Computed values

[HSE] BaAu2SnTe4 (space group C222_1), temperature: 300: component of the lattice thermal conductivity tensor along c at 300 K (DFT-HSE06, BTE) = 0.28 W m⁻¹ K⁻¹
[r2SCAN with the gap of HSE06, with independent particles] Li5AgIn4Al2Te12 (space group C2): imaginary part of the film's refractive index at 248 nm = 1.56, film refractive index at 248 nm = 2.79
[r²SCAN] GaAl3B4 (space group R-3m): magnetic moment per atom = 0.0 μ_B/atom
[GGA-PBEsol] Mn3BeSi4 (space group P4/mmm): V/N = 11 Å³ per atom